Simulation summary

Formula; Symmetry; System; Theory; Calculated band gap E_g [eV]
rhombohedral ScAgSe2; No. 166; -; PBE0; 2.6
trigonal MgHg3Se3Te; No. 156; (11-20) biaxial strain, ε = +3%; HSE12; 0.0
orthorhombic Pd2InPb3; No. 42; -; HSEsol; 0.0
orthorhombic MoCoPt2; No. 25; two-up, two-down spin sequence; HSE; 0.0